GaInAl2Te2Se2 in C2, no. 5 was studied in MACE-MPA-0 (machine-learned potential), where its highest phonon frequency at q = 0 for the cell used in the calculation equals 318.4 cm^-1.
Within MACE-MPA-0 (machine-learned potential), PbSn5S4Se2 in Amm2, no. 38 is found to have a highest phonon frequency at q = 0 for the cell used in the calculation of 188.0 cm^-1.
Within DFT-PBEsol, InH3O3 in P63/m, no. 176 is found to have a highest phonon frequency at q = 0 for the cell used in the calculation of 3550 cm^-1.
TiZrPb2O6 in I4/m, no. 87 was studied in MACE-MPA-0 (machine-learned potential), where its highest phonon frequency at q = 0 for the cell used in the calculation equals 750.3 cm^-1.